Calculated properties

SrTiF6 (R-3) by hybrid DFT (HSE06) -> calculated smallest direct gap 7.139 eV
IrRhHgGa (F-43m) by PET-OMAD-S (machine-learned potential) -> energy of formation -0.1 eV/atom